When the (10-10) surface plane of hexagonal close-packed Ir (11.9 Å slab) is calculated with GGA-PBE, the mean density of states in a window of roughly ±0.2 eV centred on E_F is 1.422 states/eV per atom.
When RuCoAl2 (P4/mmm) is calculated with GGA-PBEsol, the mean density of states in a window of roughly ±0.2 eV centred on E_F is 0.597 states/eV per atom and the average Fermi velocity is 3.790 10⁵ m/s.
We ran GGA-PBE on the (001) surface plane of ZrTa2C3 (Immm) (9.6 Å slab) and found that its mean density of states in a window of roughly ±0.2 eV centred on E_F is 0.348 states/eV per atom.
When the (111) surface of FeIr3 (Pm-3m) (6.5 Å film) is calculated with revPBE (remark: doubtful), the mean density of states in a window of roughly ±0.2 eV centred on E_F is 1.526 states/eV per atom.
We ran rev-vdW-DF2 on ordered NiS0.5Se0.5 (P4mm) and found that its mean density of states in a window of roughly ±0.2 eV centred on E_F is 1.173 states/eV per atom and its average Fermi velocity is 3.152 10⁵ m/s.
We ran GGA-PBE on the (10-10) surface plane of CoAl (R-3m) (4.6 Å slab) and found that its mean density of states in a window of roughly ±0.2 eV centred on E_F is 0.717 states/eV per atom, its spin polarization ratio near the Fermi energy is -22.85 % and its maximum site-projected spin moment is 1.438 Bohr magnetons.
We ran GGA-PBEsol on the (10-10) surface plane of LaPd2In (P6_3/mmc) (12.0 Å slab) and found that its mean density of states in a window of roughly ±0.2 eV centred on E_F is 0.621 states/eV per atom.
We ran optB88-vdW on the (10-10) surface plane of In (P6_3/mmc) (8.6 Å slab) and found that its mean density of states in a window of roughly ±0.2 eV centred on E_F is 0.494 states/eV per atom.
We ran GGA-PBEsol on the (100) surface of NiZnAl4 (I422) (9.1 Å film) and found that its mean density of states in a window of roughly ±0.2 eV centred on E_F is 0.419 states/eV per atom.
We ran vdW-DF-cx on a free-standing 2D crystal of NbWS4 (Cm) (thickness of 2 layers) and found that its mean density of states in a window of roughly ±0.2 eV centred on E_F is 0.463 states/eV per atom.
When the (001) surface of ScB12 (Fm-3m) (11.1 Å film) is calculated with PW91, the mean density of states in a window of roughly ±0.2 eV centred on E_F is 0.158 states/eV per atom.
We ran GGA-PBEsol on the (11-20) surface plane of PbSiGe2 (R3m) (10.4 Å slab) and found that its mean density of states in a window of roughly ±0.2 eV centred on E_F is 0.310 states/eV per atom.
When the (100) surface plane of WHfO4 (Pmn2_1) (7.6 Å slab) is calculated with r²SCAN, the mean density of states in a window of roughly ±0.2 eV centred on E_F is 0.252 states/eV per atom.
We ran r²SCAN on the (010) surface plane of Ge2SiC (Cm) (4.7 Å slab) (remark: doubtful) and found that its mean density of states in a window of roughly ±0.2 eV centred on E_F is 0.237 states/eV per atom.
When the (10-11) surface plane of ZrCo6Ge6 (P6/mmm) (7.6 Å slab) is calculated with r²SCAN, the mean density of states in a window of roughly ±0.2 eV centred on E_F is 0.702 states/eV per atom.
We ran GGA-PBEsol on the (001) surface plane of rock-salt HfN (11.3 Å slab) and found that its mean density of states in a window of roughly ±0.2 eV centred on E_F is 0.317 states/eV per atom.